Simulation summary

Formula & System & Functional & Remark & Result \\
\hline
initially bare bixbyite-type In$_{2}$O$_{3}$(111) after O → 2 F exchange at 3.4 O sites per nm² & reaction O(surface) + F2(g) → 2 F(surface) + 1/2 O2(g), 1.78 nm² supercell & r²SCAN+rVV10 & not checked against measurements; a rebuilt layer, which a real surface needn't reach & integral reaction energy at this coverage, averaged from zero coverage -5.03 eV \\
Mo(100) surface carrying 7.6 adsorbed fluorine atoms per nm², with no termination before adsorption & reaction HF(g) → F(surface) + 1/2 H2(g), 0.79 nm² supercell & rev-vdW-DF2//r²SCAN+rVV10 & r2SCAN+rVV10 missed its lab check; r2SCAN+rVV10's magnetism here may be an artefact & integral reaction energy at this coverage, averaged from zero coverage -1.62 eV \\
Si0.5Ge0.5(100), with OH on each dimer's Si and H on its Ge, on alternate sides of the row, after replacing 1.6 OH per nm² by F & reaction OH(surface) + HF(g) → F(surface) + H2O(g), 1.23 nm² supercell & r²SCAN+rVV10 & this method missed its lab check on metals; one random arrangement of the alloy & integral reaction energy at this coverage, averaged from zero coverage -0.41 eV; mean differential reaction energy over the coverage step from 0.8 per nm² to this coverage -0.42 eV \\
initially bare Al(110), after adsorbing 13.3 Cl per nm² & reaction HCl(g) → Cl(surface) + 1/2 H2(g), 0.90 nm² cell & r²SCAN+rVV10 & this method missed its lab check; a rebuilt layer, which a real surface needn't reach & integral reaction energy at this coverage, averaged from zero coverage -1.45 eV \\
Ge(100) slab with F surface coverage of 12.5 atoms per square nanometre, built from the bare p(2×2) surface with buckled dimers & reaction F(g) → F(surface), 1.28 nm² supercell & RPBE//r²SCAN+rVV10 & r2SCAN+rVV10 missed its lab check on metals; a rebuilt layer, which a real surface needn't reach & integral reaction energy at this coverage, averaged from zero coverage -4.03 eV \\
Cl-adsorbed InP(110) (θ = 8.2 Cl/nm², initially adsorbate-free surface) & reaction HCl(g) → Cl(surface) + 1/2 H2(g), 1.47 nm² supercell & rev-vdW-DF2//r²SCAN+rVV10 & r2SCAN+rVV10 missed its lab check on metals; a rebuilt layer, which a real surface needn't reach & integral reaction energy at this coverage, averaged from zero coverage -0.76 eV \\
hydroxylated rutile SnO2(110), with 4.7 terminal OH and 4.7 bridging OH per nm², after replacing 0.8 OH per nm² by Cl & reaction OH(surface) + 1/2 Cl2(g) → Cl(surface) + 1/2 O2(g) + 1/2 H2(g), 1.29 nm² cell & rev-vdW-DF2//r²SCAN+rVV10 & not checked against measurements; sensitive to the slab's thickness & integral reaction energy at this coverage, averaged from zero coverage 1.21 eV \\
H-terminated Si(110) surface, one H atop each top Si atom, after F substitution of 9.6 H nm⁻² & reaction H(surface) + HF(g) → F(surface) + H2(g), 1.25 nm² supercell & rev-vdW-DF2//r²SCAN+rVV10 & r2SCAN+rVV10 missed its lab check on metals & integral reaction energy at this coverage, averaged from zero coverage -0.91 eV; mean differential reaction energy over the coverage step from 7.2 per nm² to this coverage -0.83 eV \\